{"formula": "reaction Ir(EtCp)(chd)* → Ir(cyclo[C(CHCH3)CHCHCHCH])(chd)* + H* on Ir(111) precovered with 7.4 O per nm²", "case": "1.61 nm² cell, chd: 1,3-cyclohexadiene", "xc": "r2SCAN+rVV10//rev-vdW-DF2", "remark": "the same calculation in rev-vdW-DF2 missed its lab check on clean surfaces' barriers; includes a transfer of charge that depends on the cell, and is probably overstated; an adsorbed state may be short-lived; the barrier may be too high, as the path starts above the reactants' lowest state", "transition-state energy relative to the adsorbed reactant [eV]": 0.86}